First-principles data

ZnSe/MgS0.8125Se0.1875 on GaAs(110) / HSE06 + SOC / electron barrier from ZnSe into MgS$_{0.8125}$Se$_{0.1875}$ 0.538 eV / hole barrier from ZnSe into MgS$_{0.8125}$Se$_{0.1875}$ 1.26 eV / calculated energy gap of ZnSe 2.32 eV / calculated energy gap of MgS$_{0.8125}$Se$_{0.1875}$ 4.12 eV
AlP/GaPSb (12.5% Sb) heterojunction, coherently strained to (110)-oriented GaP / HSE06 + SOC / electron barrier from AlP into GaP$_{0.875}$Sb$_{0.125}$ 0.437 eV / hole barrier from AlP into GaP$_{0.875}$Sb$_{0.125}$ -1.06 eV / calculated energy gap of AlP 2.19 eV / calculated energy gap of GaP$_{0.875}$Sb$_{0.125}$ 1.57 eV
Hg0.625Cd0.375Te/MgSe0.25Te0.75 on CdTe(001) / HSE06 + SOC / electron barrier from Hg$_{0.625}$Cd$_{0.375}$Te into MgSe$_{0.25}$Te$_{0.75}$ 1.55 eV / hole barrier from Hg$_{0.625}$Cd$_{0.375}$Te into MgSe$_{0.25}$Te$_{0.75}$ 0.929 eV / calculated energy gap of Hg$_{0.625}$Cd$_{0.375}$Te 0.210 eV / calculated energy gap of MgSe$_{0.25}$Te$_{0.75}$ 2.69 eV
In0.1875Ga0.8125As0.5625P0.4375/In0.1875Al0.8125P on GaAs(001) / HSE06 + SOC / electron barrier from In$_{0.1875}$Ga$_{0.8125}$As$_{0.5625}$P$_{0.4375}$ into In$_{0.1875}$Al$_{0.8125}$P -0.182 eV / hole barrier from In$_{0.1875}$Ga$_{0.8125}$As$_{0.5625}$P$_{0.4375}$ into In$_{0.1875}$Al$_{0.8125}$P 0.698 eV / calculated energy gap of In$_{0.1875}$Ga$_{0.8125}$As$_{0.5625}$P$_{0.4375}$ 1.52 eV / calculated energy gap of In$_{0.1875}$Al$_{0.8125}$P 2.04 eV
PbTiO$_3$/CaSn$_{0.5}$Ge$_{0.5}$O$_3$ heterojunction, coherently strained to (001)-oriented NaSbO$_3$ / a dielectric-dependent hybrid + SOC (remark: this method failed a lab check: barrier for electrons) / electron barrier from PbTiO$_3$ into CaSn$_{0.5}$Ge$_{0.5}$O$_3$ 0.757 eV
SiGe (28.125% Ge)/Si heterojunction, coherently strained to (001)-oriented Si$_{0.71875}$Ge$_{0.28125}$ / HSE06 + SOC / electron barrier from Si$_{0.71875}$Ge$_{0.28125}$ into Si -0.228 eV / hole barrier from Si$_{0.71875}$Ge$_{0.28125}$ into Si 0.157 eV / calculated energy gap of Si$_{0.71875}$Ge$_{0.28125}$ 1.01 eV / calculated energy gap of Si 0.940 eV
Zn0.1875Cd0.8125Te/MgTe on Zn0.5Cd0.5Te(001) / HSE06 + SOC / electron barrier from Zn$_{0.1875}$Cd$_{0.8125}$Te into MgTe 0.959 eV / hole barrier from Zn$_{0.1875}$Cd$_{0.8125}$Te into MgTe 0.733 eV / calculated energy gap of Zn$_{0.1875}$Cd$_{0.8125}$Te 1.33 eV / calculated energy gap of MgTe 3.02 eV
CaSnO$_3$/Ba$_{0.5}$Pb$_{0.5}$SnO$_3$ heterojunction, coherently strained to (001)-oriented KTaO$_3$ / a dielectric-dependent hybrid + SOC (remark: this method failed a lab check: barrier for electrons) / electron barrier from CaSnO$_3$ into Ba$_{0.5}$Pb$_{0.5}$SnO$_3$ -0.741 eV
GeSn (9.375% Sn)/SiGe (75% Ge) heterojunction, coherently strained to (001)-oriented Si$_{0.25}$Ge$_{0.75}$ / HSE06 + SOC / electron barrier from Ge$_{0.90625}$Sn$_{0.09375}$ into Si$_{0.25}$Ge$_{0.75}$ 0.0399 eV / hole barrier from Ge$_{0.90625}$Sn$_{0.09375}$ into Si$_{0.25}$Ge$_{0.75}$ 0.456 eV / calculated energy gap of Ge$_{0.90625}$Sn$_{0.09375}$ 0.428 eV / calculated energy gap of Si$_{0.25}$Ge$_{0.75}$ 0.925 eV
GaAsP (18.75% P)/InAlP (25% In) heterojunction, coherently strained to (001)-oriented GaAs / HSE06 + SOC / electron barrier from GaAs$_{0.8125}$P$_{0.1875}$ into In$_{0.25}$Al$_{0.75}$P -0.178 eV / hole barrier from GaAs$_{0.8125}$P$_{0.1875}$ into In$_{0.25}$Al$_{0.75}$P 0.768 eV / calculated energy gap of GaAs$_{0.8125}$P$_{0.1875}$ 1.46 eV / calculated energy gap of In$_{0.25}$Al$_{0.75}$P 2.05 eV
InGaAs (50% In)/In$_{0.9375}$Ga$_{0.0625}$As$_{0.125}$P$_{0.875}$ heterojunction, coherently strained to (001)-oriented InP / HSE06 + SOC / electron barrier from In$_{0.5}$Ga$_{0.5}$As into In$_{0.9375}$Ga$_{0.0625}$As$_{0.125}$P$_{0.875}$ 0.234 eV / hole barrier from In$_{0.5}$Ga$_{0.5}$As into In$_{0.9375}$Ga$_{0.0625}$As$_{0.125}$P$_{0.875}$ 0.360 eV / calculated energy gap of In$_{0.5}$Ga$_{0.5}$As 0.652 eV / calculated energy gap of In$_{0.9375}$Ga$_{0.0625}$As$_{0.125}$P$_{0.875}$ 1.25 eV
Al0.1875Ga0.8125N/Al0.5Ga0.5N on Al0.1875Ga0.8125N(10−10) / HSE06 + SOC / electron barrier from Al$_{0.1875}$Ga$_{0.8125}$N into Al$_{0.5}$Ga$_{0.5}$N 0.325 eV / calculated energy gap of Al$_{0.1875}$Ga$_{0.8125}$N 3.62 eV / calculated energy gap of Al$_{0.5}$Ga$_{0.5}$N 4.11 eV
Ge/Si on Si0.03Ge0.97(110) / HSE06 + SOC / electron barrier from Ge into Si -0.443 eV / hole barrier from Ge into Si 0.587 eV / calculated energy gap of Ge 0.711 eV / calculated energy gap of Si 0.855 eV [expt.: the interface of Si with Ge: conduction band offset = 0.05 eV (in size, (001) face, Ge deposited by CVD on (001) Si, probably not pseudomorphic, reverse-bias capacitance), valence band offset = 0.74 eV (Ge's edge is the higher, (100) face, pseudomorphic, strained Ge on Si substrate; derived using calculated deformation potentials, core-level photoemission)]
β-Ga2O3/β-Al1.25In0.25Ga0.5O3 on β-Ga2O3(001) / a dielectric-dependent hybrid + SOC / electron barrier from β-Ga$_2$O$_3$ into β-Al$_{1.25}$In$_{0.25}$Ga$_{0.5}$O$_3$ 0.651 eV / calculated energy gap of β-Ga$_2$O$_3$ 5.04 eV / calculated energy gap of β-Al$_{1.25}$In$_{0.25}$Ga$_{0.5}$O$_3$ 5.92 eV
GaAs/ZnSTe (50% Te) heterojunction, coherently strained to (110)-oriented GaAs / HSE06 + SOC (remark: this method failed a lab check: barrier for electrons) / electron barrier from GaAs into ZnS$_{0.5}$Te$_{0.5}$ 0.437 eV
In0.3125Ga0.6875As0.75P0.25/In0.4375Al0.4375Ga0.125P on GaAs(001) / HSE06 + SOC / electron barrier from In$_{0.3125}$Ga$_{0.6875}$As$_{0.75}$P$_{0.25}$ into In$_{0.4375}$Al$_{0.4375}$Ga$_{0.125}$P 0.297 eV / hole barrier from In$_{0.3125}$Ga$_{0.6875}$As$_{0.75}$P$_{0.25}$ into In$_{0.4375}$Al$_{0.4375}$Ga$_{0.125}$P 0.706 eV / calculated energy gap of In$_{0.3125}$Ga$_{0.6875}$As$_{0.75}$P$_{0.25}$ 1.16 eV / calculated energy gap of In$_{0.4375}$Al$_{0.4375}$Ga$_{0.125}$P 2.16 eV